First-principles data

Formula; Symmetry; Theory; Remark; Energy of mixing from NbSe2Br2 and NbS2Br2 in the C2/m structure [meV/atom]
NbSeSBr2; Cm; HSE06; doubtful: it includes the strain energy of another functional's geometry; 8.117